Calculated properties

[PBE0-D3(BJ) on r2SCAN+rVV10 geometries] phosphosilicate glass with one P to eight Si (modelled as Si32P4O74), reaction P=O + H2O → P(OH)-OH of one molecule with one P=O bond, at one 1.46 Å bond picked as typical, with the attacked P bonded to 4 O, and the double bond's O to 1 P (remark: the same calculation in r2SCAN+rVV10 missed its lab check on reaction energies; the glass is a bond-switching model): E(product) − E(empty glass) − E(free molecule) = 0.41 eV
[HSE06] trigonal tellurium, W interstitial defect (remark: an unsure finite-size correction; a lower state may be missing; spin-orbit coupling matters here, and is left out; less sure for a partly filled d or f shell; this method missed its lab check): (+/0) donor level above the valence band = 0.35 eV, (+/0) donor level below the conduction band = 0.37 eV
[vdW-DF2] AlEt3 adsorbed on bare CoSi2(111), ending in a Si-Co-Si trilayer, coverage 0.91 per nm², intact (remark: not checked against measurements; counts from the monomer, though the vapour can be largely dimers; at best metastable, as a reacted form is lower in r2SCAN+rVV10): electronic adsorption energy ΔE_ads, exothermic negative = 0.05 eV
[r2SCAN+rVV10] a 5-atom Cu cluster on bare MgO(100), lowest flat-lying form (remark: the flat form isn't level): smallest Cu-Cu separation within the cluster = 2.31 Å, shortest bond length to surface O = 1.96 Å, net atomic charge summed over the cluster, Bader method = -0.30 e, net spin magnetization of the cluster by Hirshfeld partitioning = 0.7 μB, E_adh (vs. isolated cluster at its as-adsorbed geometry, positive if bound) = 2.77 eV
[HSE06] beta-silicon nitride (space group No. 176), Ir on the Si site, spin state with total moment 1 μB for defect charge -4 and 0 μB for defect charge -5 (remark: an unsure charge correction; such barriers missed their lab check, and real ones can be far lower): classical electron capture barrier at charge -4 from the configuration coordinate diagram = 0.08 eV, Marcus barrier for electron capture in charge state -4 = 0.08 eV
[unimolecular rate theory on ωB97M(2)//PBE0-D3(BJ)] gaseous Al(C2H5)3, N2 bath gas at 100 Pa, reactant at 10 Pa (remark: the same calculation in ωB97M-V missed its lab check on main-group rates): log10(k_tot/s⁻¹) for one-step unimolecular decomposition at 100 °C = -6.0, log10(k_tot/s⁻¹) for one-step unimolecular decomposition at 200 °C = -2.0, log10(k_tot/s⁻¹) for one-step unimolecular decomposition at 300 °C = 0.6, log10(k_tot/s⁻¹) for one-step unimolecular decomposition at 400 °C = 2.4, temperature giving a total first-order rate constant of 0.01 s⁻¹ for one-step unimolecular decomposition = 200 °C
[harmonic transition-state theory on RPBE//rev-vdW-DF2] the reaction Ru(Me-amd)* → Ru(CH3NC(CH3)NCH2)* + H* on Al-terminated RuAl(100), Me-amd: N,N'-dimethylacetamidinate (remark: the barrier may be too low, as DFT didn't follow the whole path): log10 of the rate constant of the forward reaction in s⁻¹ at 200 °C = 7.5, log10 of the rate constant of the forward reaction in s⁻¹ at 300 °C = 8.5, log10 of the rate constant of the forward reaction in s⁻¹ at 400 °C = 9.3, log10 of the reverse reaction rate per site in s⁻¹ at unit coverages and 300 °C = 2.4
[r²SCAN] amorphous InGaZnO_x (In/Ga/Zn molar ratio 3/2/1), O atom (bonded to 2 In and 1 Ga; 3.99 Å from the defect) at an O vacancy holding one H (charge -1; as H on metal; the missing O was bonded to 3 In and 1 Ga; nearest metals Ga at 1.6 Å, In at 1.7 Å, In at 2.3 Å, In at 2.5 Å and Ga at 3.7 Å) (remark: such values missed their lab check; a learned potential made the glass; it may ionize in a larger cell; metals trap two of the electrons, and in HSE06 such forms are almost never as stable as charge +1): ¹⁷O C_Q = 5.87 MHz, quadrupolar asymmetry = 0.17
[rev-vdW-DF2] Ru(dmbd)(CO)2 adsorbed on Ru/Si-terminated CsCl-type RuSi(110), dmbd: 2,3-dimethylbutadiene: d_min(Ru–Si), adsorbate Ru to surface Si = 2.37 Å, shortest bond from adsorbate Ru to surface Ru = 2.82 Å, d_min(C–Ru), adsorbate C to surface Ru = 2.10 Å, maximum Ru-C bond length within the adsorbate = 2.31 Å, longest C-C bond length in the adsorbate = 1.50 Å, maximum C-O bond length within the adsorbate = 1.19 Å
[scalar-relativistic Hartree-Fock] isolated N⁰–Ca⁰ atom pair, spin treatment: unrestricted, state: lowest found (remark: unlike r2SCAN's): 2M_S at R = 0.15 Å = 1, 2M_S at R = 0.2 Å = 1, 2M_S at R = 0.25 Å = 1
[r2SCAN on r2SCAN+rVV10 geometries] SiO2(0001) (α-quartz, 9.7 geminal silanols/nm²), reacted Zr(NMe2)4 (turned into C8H25N4Zr (with H from the slab, on O)), adsorption density 0.70 nm⁻² (remark: other products may be lower): change in the vacuum energy level from the adsorbate-free to the adsorbate-covered surface = -0.43 eV
[r²SCAN] wz-GaN:Li,Ti with 12.5% Li and 25% Ti as percentages of all cation sites, fully relaxed Ga30Ti12Li6N48 supercell, one special quasi-random structure (remark: the same calculation in r2SCAN+rVV10 missed its lab check): in-plane optical dielectric constant (perpendicular to c) = 6.07, ε_∞ parallel to c = 6.42
[r2SCAN+rVV10] clean Si(001)-2×1 whose outermost atomic layer is Ge, reaction N (adatom) + Ge (top layer) → N (top layer) + Ge (adatom) (an adatom's exchange into the top layer), 2.36 nm² slab cell (remark: not checked against measurements): activation barrier = 0.33 eV, ΔE‡_rev = 1.25 eV, overall barrier height, largest energy difference between any state and a later, higher one = 0.33 eV
[r²SCAN] amorphous InGaZnO4 of low density (5.24 g/cm³), In atom (bonded to 5 O; 3.26 Å from the defect) at interstitial H (charge -1; as a hydroxyl; nearest metals Ga at 2.5 Å, In at 2.6 Å, In at 2.9 Å, Ga at 2.9 Å and In at 3.0 Å) (remark: not checked against measurements; a learned potential made the glass; metals trap two of the electrons, and in HSE06 such forms are almost never as stable as charge +1; includes a lasting rearrangement of the glass; without the cell's charged background, about 0.2 eV higher per unit of positive charge; with the core hole its sign may differ): In 1s binding energy shift in the initial-state approximation, relative to the In mean in the pristine film = 0.18 eV, initial-state In 1s core-level shift (CLS) from the same atom's binding energy in the pristine structure = 0.27 eV
[HSE06 on r2SCAN geometries] ZnO (P63mc) with Zr on 2.08% of the Zn sites (8.8×10²⁰ cm⁻³), periodic array of neutral dopants, at the undoped r2SCAN lattice, no spin-orbit coupling (remark: not checked against measurements): E_F − E_C = 1.473 eV
[LC-ωPBE-D3(BJ)/SMD//B3LYP-D4] OH⁻ attack with Si–N bond breaking at the Si(OH)2-NH site of a Si(OH)2NH(SiH2NH)2 ring cluster representing silicon nitride in aqueous medium, 3 extra explicit H2O, [etchant] = 1 M, associative pathway (remark: this method missed its lab check; ωB97M-V's Si-N barriers are far below those from measured etch rates): ΔG‡(25 °C, largest rise from reactants or any earlier minimum) = 56.2 kJ mol⁻¹, base-10 logarithm of the per-bond Eyring rate in s⁻¹ at 25 °C and an etchant concentration of 1 mol L⁻¹ = 2.9
[rev-vdW-DF2] Mo(CH2CHCHCH2)2(ads) → Mo(CH2CHCHCH2)(CH2CHCHCH)(ads) + H(ads) on the Mo(110) surface (remark: the barrier may be far too high, as the path may not begin at the reactant's lowest pose): breaking C-H bond distance at the TS = 1.58 Å, rigid-slab imaginary frequency at the first-order saddle point, given as a positive number = 1104 cm-1, Bader charge on the adsorbate in the transition state (net) = -1.98 e, ΔE_ZPE‡ for the forward reaction = -0.11 eV
[r²SCAN] N interstitial at the Σ5 (210)[001] symmetric tilt GB of CsCl-structured NiAl, solute coverage 1.36 atoms/nm² (remark: not checked against measurements): most-stable-site segregation energy, bulk NiAl same-site reference, negative when bound = -1.76 eV
[PBEsol on rescaled r2SCAN geometries] added oxygen atom in amorphous WSi2, most favorable site in a single supercell, 1.76, 1.77 and 1.77 Å from nearby Si atoms, zero-point energy not included (remark: not checked against measurements; a learned potential made the glass): absorption energy per atom at the most stable site relative to triplet-state O2 gas = -3.35 eV
[transition-state theory on r2SCAN+rVV10] dimerized Si(100)-(2×1), θ(H) = 1 ML, one H on every dimer atom, reaction Si-H* + Zr(NMe2)4 → Si-Zr(NMe2)3* + HNMe2 (ligand exchange on a hydrogen-ended surface), 1.18 nm² slab cell (remark: not checked against measurements): log10 of the rate constant in s⁻¹ from the adsorbed state at 100 °C = 5.9, log10 of the rate constant in s⁻¹ from the adsorbed state at 200 °C = 7.2, log10 of the rate constant in s⁻¹ from the adsorbed state at 300 °C = 8.1, log10 of the rate constant in s⁻¹ from the adsorbed state at 400 °C = 8.7
[B2GP-PLYP-D3(BJ)//ωB97X-D3(BJ)] gaseous ClO3F, name: fluorotrioxochlorine (remark: not checked against measurements): first vertical ionization energy = 13.11 eV, IP_ad = 13.02 eV, EA (adiabatic) = 2.66 eV, VDE (anion) = 4.99 eV
[optB88-vdW//rev-vdW-DF2] CCHCHCCHC(ads) on Ir(111) (remark: the same calculation in rev-vdW-DF2 missed its lab check): formation energy relative to CH4(g) and H2(g) = 6.01 eV
[r2SCAN+rVV10] initially clean Cu(110) after adsorption of 16.7 O atoms per nm², lateral cell area of 0.72 nm² (remark: a rebuilt layer, which a real surface needn't reach; from a provisional projection; r2SCAN+rVV10's magnetism here may be an artefact): initial-state average ICOHP of the back bonds to Cu left unbroken, for surface Cu that gains 2 added O neighbors = -0.88 eV, ⟨ICOHP⟩ of intact Cu–Cu backbonds, after modification, surface Cu with 2 added O = -0.57 eV
[r2SCAN + one-dimensional multiphonon theory with HSE06 coupling] wurtzite gallium nitride (space group No. 186), Au on the Ga site, spin state with total moment 2 μB for defect charge 0 and 1 μB for defect charge -1 (remark: from an extrapolated curve; other routes probably dominate; such values missed their lab check badly, and real capture can be far faster): electron-capture cross section of the 0 charge state at 300 K, direct multiphonon process = 1.9e-18 cm², direct non-radiative multiphonon capture cross-section for holes at 300 K, defect initially in charge state -1 = 9.1e-17 cm²
[r²SCAN] monoclinic HfZrO4 (HZO) (space group No. 7), defect pair of F on the O site and N on the O site, polar orthorhombic phase, Hf and Zr in alternate (001) planes, charge -2, on the O site with 2 Zr at 2.04 to 2.16 Å and 1 Hf at 2.13 Å and the O site with 2 Hf at 2.12 to 2.24 Å and 2 Zr at 2.15 to 2.26 Å, atom: Zr with 5 O at 2.11 to 2.29 Å, 1 N at 2.13 Å and 1 F at 2.23 Å, 2.1 Å from the defect: ground-state Bader charge of Zr = 2.48 e, Zr Bader charge variation ΔQ with respect to the perfect lattice = -0.19 e
[r2SCAN+rVV10] rock-salt MgO with 1 Be for Mg in 16 formula units, (111) film at +2% biaxial strain, space group Cm, pseudocubic axes a ≤ b ≤ c (remark: not checked against measurements; includes local shifts around the defects): average a-axis polar displacement of magnesium atoms = 0.018 Å, average polar displacement of Mg along b = 0.020 Å, mean Mg polar displacement along the c axis = 0.020 Å, ionic polarization P_ion (nominal charges) = 12.7 μC cm⁻²
[PBEsol] a 2-atom Pt cluster on bare cubic TaN(100), distorted (remark: a soft, vacancy-free slab, unlike the real crystal; the same calculation in r2SCAN+rVV10 missed its lab check; reactions weren't searched for, so a lower one may exist): relative energy of the surface-bond-cleaving geometry versus the lowest-lying intact geometry = -0.21 eV
[B2GP-PLYP-D3(BJ)//ωB97X-D3(BJ)] gas-phase reaction e + CrOCl3 → CrOCl2 + Cl⁺ + 2e (remark: not checked against measurements; spin-contaminated): thermochemical threshold E_th(0 K) = 14.77 eV
[a collision-limit estimate on ωB97M-V//PBE0-D3(BJ)] the gas-phase reaction MnCp(CO)2(PEt3) → MnCp(CO)2 + PEt3 (remark: not checked against measurements; unsure, as CCSD(T) disagrees; a ground state's spin is unsure): log₁₀ of the upper-bound high-pressure-limit rate coefficient in s⁻¹ at 200 °C = 0.0, log₁₀ of the upper-bound high-pressure-limit rate coefficient in s⁻¹ at 300 °C = 3.8, log₁₀ of the upper-bound high-pressure-limit rate coefficient in s⁻¹ at 400 °C = 6.5
[rev-vdW-DF2] the reaction CH3C(CH2)N* → CH3CCH2* + N* on Al-terminated θ-CuAl2(001) (remark: this method missed its lab check): E_TS − E_IS, with the adsorbed reactant as initial state = 1.12 eV
[r²SCAN] Ag (space group Fm-3m), Fe on Ag's site at the intrinsic stacking fault on (111) (remark: not checked against measurements; an electronic state is unsure): segregation energy at the site closest to the fault plane (negative = bound) = 0.020 eV, E_seg at the most stable site near the fault, negative for binding = -0.002 eV
[PBEsol ΔSCF on r2SCAN geometries] Mo(110)/a-Al2O3/Mo(110) stack with 6.2 extra O atoms per nm², added Mo atom (bonded to 4 O at 2.03 to 2.17 Å and 2 Mo at 2.52 to 2.97 Å; 1.9 Å into the amorphous Al2O3 from the electrode's outer plane) at Mo on Al's site (1.9 Å into the amorphous Al2O3 from the electrode's outer plane) in a stack (remark: atoms' shifts narrowly missed their lab check; one small model of the interface; the stack has a lower, rebuilt form; includes a wider rearrangement of the stack; a final state screened by an electron from the metal, up to 1 eV under the poorly screened one): binding energy of the molybdenum 3d5/2 core level from the Fermi energy, calibrated using one experimental line = 228.46 eV, Mo 3d BE shift vs. the mean BE inside the defect-free electrode = 0.34 eV, ΔE_init(Mo 3d) relative to the mean binding energy inside the electrode of the defect-free cell = 0.55 eV, final-state contribution to the Mo 3d core-level shift relative to the mean line inside the electrode without the defect = -0.21 eV